Simulation summary

Formula	System	Theory	Remark	ΔE_seg from the slab center, negative if favorable [eV per Zn]
free-standing (101)-oriented anatase TiO2 film (I41/amd, 6 cation layers thick)	2×1 surface cell, unpassivated surfaces, 1 Zn_Ti and 1 V_O per 39 Å² supercell, dopants in the first (outermost) cation layer	PBEsol on r2SCAN+rVV10 geometries	the same calculation in r2SCAN+rVV10 missed its lab check	-0.988
a free-standing (100) film of 7 cation layers cut from rock salt (Fm-3m) MgO	3×3 cell, bare, doped with 1 Zn for Mg per 79 Å² cell, dopants in the outermost cation layer	PBEsol on r2SCAN+rVV10 geometries	the same calculation in r2SCAN+rVV10 missed its lab check	-0.171